DFT results

1. Cu1 S2 Se1 Y4 (P2/m): MACE-MPA-0 (machine-learned potential) lowest optical phonon at the zone centre (negative if imaginary) 80.08 cm⁻¹